Simulation summary

Calculations on MgAgZn4Al6 (C2/m, monoclinic) with r²SCAN yield a mean distance from Mg to its 12 nearest neighbours of 2.844 Å and a mean distance from Ag to its 12 nearest neighbours of 2.848 Å.
With r²SCAN, we obtain for ordered Mg0.5Cd0.5B2C2 (P2/m, monoclinic) a mean distance from Mg to its 12 nearest neighbours of 2.398 Å and a mean distance from Cd to its 12 nearest neighbours of 2.612 Å.